First-principles data

## RbPaF6 (Cmme)
r2SCAN+rVV10 results
density: 4.85 g/cc

## Hf4CuAlN2 (P-6m2)
r²SCAN results
computed band gap: 0.00 eV

## SrCa2MoN4 (Pbca)
r²SCAN results
heat of formation: -1.20 eV per atom

## Fr5Br4F (I4)
r2SCAN+rVV10 results
average Bader charge of Fr: 0.85 e
average Bader charge of Br: -0.84 e
average Bader charge of F: -0.90 e

## Co2Rh5Ir2 (C2/m)
r²SCAN results
absolute value of the spin moment μ_S at the Co site (SOC included): 2.05 μ_B

## ordered Hf0.25Ti0.75As (P3m1)
r²SCAN results
heat of formation: -1.08 eV per atom

## N2TeSe2 (C2/m)
r2SCAN+rVV10 results
B/G ratio: 1.80
longitudinal wave velocity: 2.48 km s⁻¹
transverse acoustic velocity: 1.40 km s⁻¹
mean sound velocity v_m: 1.56 km s⁻¹
Debye temperature θ_D: 157 K
minimum lattice thermal conductivity κ_min: 0.34 W m-1 K-1

## CsCeSeF2 (Cmcm)
r2SCAN+rVV10 results
saturation magnetic polarisation J_s: 0.088 T
degree of spin polarisation at the Fermi energy: 97 %

## Mn2Nb3VO12 (Pc)
r2SCAN+U results
electron effective mass along b: 4.9 m_e
electron m* (∥ c): 9.8 m_e

## Zr2NiCu3Al2 (P3m1)
r²SCAN results
electric field gradient V_zz at Ni: 1.56 ×10²¹ V/m²
nickel electric field gradient (EFG) asymmetry parameter: 0.00
abs(C_Q) for Ni: 6.12 MHz
highest ν_NQR(Ni): 3.06 MHz

## CaNiGa2 (Cmcm)
r²SCAN results
real part of the dielectric constant at a wavelength of 633 nm: -4.6
absorptive part ε_2 of the complex permittivity for 633 nm light: 12

## CsBa(CO3)2 (C2/c)
r²SCAN results
partial DOS of Ba 5d states at E_F per eV and Ba atom: 0.12
partial DOS of C 2p states at E_F per eV and C atom: 0.001
partial DOS of O 2p states at E_F per eV and O atom: 0.86

## LaAgZnAl (F-43m)
r²SCAN results
partial DOS of La 5d states at E_F per eV and La atom: 0.51
partial DOS of La 4f states at E_F per eV and La atom: 0.13
partial DOS of Ag 4d states at E_F per eV and Ag atom: 0.039
partial DOS of Zn 3d states at E_F per eV and Zn atom: 0.008
partial DOS of Al 3p states at E_F per eV and Al atom: 0.34

## Rb2BaTlAs2 (Pmc2_1)
r2SCAN+rVV10 results
electric field gradient V_zz at Ba: 10.7 ×10²¹ V/m²
barium electric field gradient (EFG) asymmetry parameter: 0.06
abs(C_Q) for Ba: 61.0 MHz
highest ν_NQR(Ba): 30.5 MHz
electric field gradient V_zz at Tl: 14.8 ×10²¹ V/m²
thallium electric field gradient (EFG) asymmetry parameter: 0.40

## Tl2Cr2GeTe6 (C2/m)
r2SCAN+rVV10 results
magnetic moment per atom: 0.00 μ_B/atom

## Sc3HfC2S2 (P3m1)
r²SCAN results
remark: metallic, and in good metals electrons carry most of the heat
B/G ratio: 1.35
longitudinal wave velocity: 7.24 km s⁻¹
transverse acoustic velocity: 4.42 km s⁻¹
mean sound velocity v_m: 4.88 km s⁻¹
Debye temperature θ_D: 587 K
minimum lattice thermal conductivity κ_min: 1.5 W m-1 K-1